Computed values

At the r2SCAN level, palladium substituting for zirconium (PdZr) in ZrO2 [Pca21, No. 29] (remark: this charge state isn't settled) shows a Pd–O nearest-neighbour bond length for charge -2 of 2.01 Å and an off-centre displacement of the Pd atom at charge -2 of 0.32 Å.